* monoclinic Al₂B₃P₅(010) surface [Cm], 3.4 Å slab: HSE06@PBE calculated band gap 2.33 eV